First-principles data

Crystal & Space group & System & Functional & Remark & Result \\
\hline
monoclinic ZrO$_2$ & P2$_1$/c & point defect $\mathrm{Re_{Zr}}$, spin magnetic moments of 0 and 1 μB in charge states +3 and +2, respectively & HISS & the host also self-traps holes; such values missed their lab check & PL FWHM (0 K, hole capture, initial charge +2) 0.53 eV \\
m-HfO$_2$ & - & point defect $\mathrm{Mo_{i}}$, spin magnetic moments of 1 and 0 μB in charge states +1 and 0, respectively & DD-r2SCAN & the spin is unsure; the host also self-traps holes; such values missed their lab check & PL FWHM (0 K, hole capture, initial charge 0) 0.47 eV \\
β-Si$_3$N$_4$ & - & ($\mathrm{V_{N}}$–$\mathrm{Ge_{Si}}$) defect complex, nitrogen site having 3 silicon neighbours, mean distance 1.74 Å, excess of spin-up over spin-down worth 1 μB at charge -2 and 0 μB at charge -3, charge -2 relaxed to a metastable form & r2SCAN meta-GGA & it has rearranged away from the named sites; such values missed their lab check & PL FWHM (0 K, hole capture, initial charge -3) 0.53 eV \\
diamond cubic Si & - & ($\mathrm{F_{i}}$–$\mathrm{Au_{Si}}$) defect complex, spin magnetic moments of 0 and 1 μB in charge states +2 and +1, respectively & HSE06 hybrid DFT & it has rearranged away from the named sites; such values missed their lab check & FWHM at 0 K of the luminescence from electron capture by a centre of charge +2 0.08 eV \\
α-quartz SiO$_2$ & - & point defect $\mathrm{Cr_{Si}}$, spin magnetic moments of 2 and 3 μB in charge states 0 and -1, respectively & DD-r2SCAN & such values missed their lab check & FWHM at 0 K of the luminescence from electron capture by a centre of charge 0 0.65 eV; PL FWHM (0 K, hole capture, initial charge -1) 0.66 eV \\
4H-SiC & - & point defect $\mathrm{Rh_{i}}$, spin magnetic moments of 1 and 0 μB in charge states 0 and -1, respectively & DD-r2SCAN & such values missed their lab check & FWHM at 0 K of the luminescence from electron capture by a centre of charge 0 0.28 eV \\
hexagonal GaN & - & ($\mathrm{V_{Ga}}$–$\mathrm{As_{N}}$) defect complex, spin magnetic moments of 0 and 1 μB in charge states -1 and -2, respectively & HSE06 hybrid DFT & the same atoms are lower as another defect; one charge is never the lowest (negative U); such values missed their lab check & PL FWHM (0 K, hole capture, initial charge -2) 0.36 eV \\
wurtzite AlN & P63mc & interstitial C, net spin 2 μB at charge 0 and 1 μB at charge -1, in a metastable form at charge 0 & HISS & the spin is unsure; such values missed their lab check & FWHM at 0 K of the luminescence from electron capture by a centre of charge 0 0.62 eV; PL FWHM (0 K, hole capture, initial charge -1) 0.60 eV \\
α-Al$_2$O$_3$ & - & point defect $\mathrm{Se_{O}}$, spin magnetic moments of 0 and 1 μB in charge states +4 and +3, respectively & DD-r2SCAN & it has rearranged away from the named sites; one charge is never the lowest (negative U); an unsure charge correction; such values missed their lab check & FWHM at 0 K of the luminescence from electron capture by a centre of charge +4 0.70 eV; PL FWHM (0 K, hole capture, initial charge +3) 0.78 eV \\
zinc-blende Si$_{0.5}$Ge$_{0.5}$ & - & point defect $\mathrm{B_{i}}$, atomically ordered alloy, net magnetization 1 μB/cell (q = 0), 0 μB/cell (q = -1), metastable structure at q = -1 & HSE06 hybrid DFT & one charge is never the lowest (negative U); a lower electronic state was found; such values missed their lab check & PL FWHM (0 K, hole capture, initial charge -1) 0.11 eV \\
beta-Ga$_2$O$_3$ & - & point defect $\mathrm{Mn_{Ga}}$, Ga sublattice position coordinated by 6 O atoms, mean separation 2.00 Å, total spin magnetization 3 μB (charge state +1), 4 μB (charge state 0) & DD-r2SCAN & such values missed their lab check & FWHM at 0 K of the luminescence from electron capture by a centre of charge +1 0.65 eV \\
c-In$_2$O$_3$ & - & point defect $\mathrm{Bi_{In}}$, In sublattice position coordinated by 6 O atoms, mean separation 2.19 Å, total spin magnetization 1 μB (charge state +1), 0 μB (charge state 0) & HSE06 hybrid DFT & the host also self-traps holes; such values missed their lab check & PL FWHM (0 K, hole capture, initial charge 0) 0.47 eV \\
InGaZnO4 & P2/m & vacancy of Zn next to interstitial H, with its cations ordered, net spin 1 μB at charge +2 and 0 μB at charge +1 & HISS & such values missed their lab check & FWHM at 0 K of the luminescence from electron capture by a centre of charge +2 0.53 eV \\